Calculated properties

Q: What does ωB97M-V/SMD//B3LYP-D4 give for Si cluster model Si(SiH<sub>3</sub>)<sub>3</sub>-H undergoing Si-H oxidation by aqueous HO<sub>2</sub>⁻ (3 further explicit waters, etchant at 1 mol/L, multistep oxidation) (remark: this method missed its lab check; probably too high, as this functional overestimates saddles with a long O-O bond)?
A: The electronic energy of the second transition state relative to the separated reactants (H-O forms, Si-H breaks, O-O breaks and H transfer) is 39.7 kJ/mol.